First-principles data

We ran PET-OMat-S (machine-learned potential) on orthorhombic ordered CoGe1.5Si0.5 (Aem2, #39) and found that its softest optical mode frequency at q = 0 (negative if unstable) is 118.0 cm⁻¹.

When triclinic C18H12F4 (P-1, #2) (+1% uniaxial deformation along [010]) is calculated with r2SCAN+D3(BJ) (remark: doubtful), the electron effective mass is 1.78 m0.

We ran DFT (r2SCAN) on Ti5Pt3Ni2Ge5 (C2) (at 10 GPa) and found that its calculated energy band gap is 0.79 eV.

When C2H2Cl4 (P21/c) (at 1.5 GPa) is calculated with HSE06+D3(BJ), the calculated minimum vertical band gap is 6.602 eV.

We ran DFT (r2SCAN) on V2Ir5Mn (Amm2) (remark: doubtful) and found that its net magnetization is 0.31 μ_B/atom.

When Co2Pt2NiAl (C2/m) (+1.5% uniaxial strain along [001]) is calculated with PET-OMat-S (machine-learned potential), the elastic strain energy is 1.738 meV atom⁻¹ and the uniaxial stress (+ tensile, − compressive) is 2.802 GPa.

When monoclinic C14H24N2NiO15P4 (C2/c, #15) is calculated with hybrid DFT (HSE06), the maximum spin magnetic moment on a single atom is 1.721 Bohr magnetons.

When C16H6Cl2N4 (P21/c) (at 1 GPa) is calculated with r2SCAN+D3(BJ), the softest optical mode frequency at q = 0 (negative if unstable) is 20.18 cm⁻¹.

We ran r2SCAN-L on tetragonal ZnPt2CaGe (P4/nmm, #129) and found that its formation energy from the elements is -0.77 eV per atom.

We ran hybrid DFT (HSE06) on tetragonal GaPb2NaO4 (I-42m, #121) and found that its calculated energy band gap is 1.67 eV.

When tetragonal Cu2YSi2 (I4/mmm, #139) (pressure: 16 GPa) is calculated with DFT (PBEsol), the unit-cell edge length a is 3.790 angstrom, the c is 9.624 angstrom, the mass density is 6.539 g/cm³, the average nearest-neighbor distance ⟨d_NN⟩ is 2.399 angstrom and the ⟨d⟩ from the Y site to its 16 NNs is 2.985 angstrom.

When TiTaNiAl5 (P4/mmm) is calculated with hybrid DFT (HSE06) (remark: doubtful), the G_H is 64.97 GPa, the Hill Young's modulus E_H is 165.1 GPa, the elastic constant C11 is 170.7 GPa, the elastic constant C12 is 106.8 GPa, the elastic constant C13 is 77.62 GPa and the elastic constant C33 is 215.3 GPa.

When orthorhombic VNbIr2O8 (Pmmm, #47) is calculated with DFT (PBEsol), the DOS near E_F (about ±0.4 eV) is 0.440 states/eV per atom, the spin polarisation in the vicinity of the Fermi level is 26.41 % and the maximum spin magnetic moment on a single atom is 0.812 Bohr magnetons.

We ran rMS-RPBEl on CdI2-type SiS2 (P-3m1, #164) (applied [0001]–[11-20] shear of +2.25%) and found that its calculated energy band gap is 1.76 eV.

We ran DFT (PBEsol) on orthorhombic Sn6CuLa2 (Amm2, #38) ((001)-plane biaxial strain: +1%) and found that its DOS near E_F (about ±0.2 eV) is 0.275 states/eV per atom, its elastic strain energy is 2.031 meV atom⁻¹ and its avg. in-plane stress (+ = tension) is 1.262 GPa.

When cubic GaCdIr2 (Fm-3m, #225) is calculated with DFT (PBEsol), the softest optical mode frequency at q = 0 (negative if unstable) is 123.1 cm⁻¹.